DFT results

At the PET-OMat-S (machine-learned potential) level, PbSn2ZnSe2S2 in P1 shows an energy of mixing from PbSn2ZnS4 and PbSn2ZnSe4 in the Cm structure of 4.244 meV/atom.

At the BEEF-vdW level, Pb2Sn4Zn2SeS7 in P1 (remark: doubtful: it includes the strain energy of another functional's geometry) shows an energy of mixing from PbSn2ZnS4 and PbSn2ZnSe4 in the Cm structure of 0.087 meV/atom.